Within r²SCAN on r²SCAN+rVV10 geometries, a surface Ru atom (bonded to 2 H and 9 Ru, and to C of the adsorbate; 0.1 Å above the adsorbate-free surface's top heavy atom) beside intact adsorbed CF2 on Ru(0001) slab with H adatoms in threefold fcc sites at full monolayer coverage (coverage 0.99 per nm²) (remark: at best metastable, as a reacted form is lower; a bond of the surface opens) is found to have a Bader charge on Ru in the ground state of 0.22 e and a final-state partial charge on Ru from Bader analysis, including the charge of the core hole of -0.12 e.